Simulation summary

When RuNiSi4 in R-3m, No. 166 (at 1.5 GPa) is calculated with WC, the mean density of states in a window of roughly ±0.2 eV centred on EF is 0.345 states/eV per atom.
When MnFeCoNi5 in Pmm2, No. 25 (+1.2% biaxial strain parallel to (001)) is calculated with GGA-PBEsol, the mean density of states in a window of roughly ±0.2 eV centred on EF is 0.820 states/eV per atom, the spin polarization near the Fermi level is -15.35 %, the maximum spin magnetic moment on a single atom is 3.107 Bohr magnetons, the energy relative to the unstrained structure is 2.518 meV atom⁻¹ and the direction-averaged in-plane stress σip (positive for tension) is 2.987 GPa.